DFT results

| crystal | symmetry | functional | result |
|---|---|---|---|
| rhombohedral RhPt3P8 | R-3 | r2SCAN | density 8.33 g/cm³; cohesive energy 4.87 eV/atom; states at Fermi level 0.378 per eV per atom |
| W2TeSe3 | P3m1 | r²SCAN+rVV10 | density 9.29 g/cm³; energy above competing phases 32 meV/atom; cohesive energy 5.02 eV/atom |